Calculated properties

CH3O* + NH3* → CH3OH* + NH2* step on the (100) surface of HfN with mixed Hf/N termination by rev-vdW-DF2 => d(N–H) at the transition state for the bond being cleaved 3.86 Å, O-H bond length in the transition state (forming bond) 0.97 Å, modulus of the imaginary harmonic frequency of the transition structure on a rigid slab 323 cm-1, net charge on the adsorbate at the saddle point (Bader partitioning) -0.71 e, ZPE(TS) − ZPE(reactant state) -0.05 eV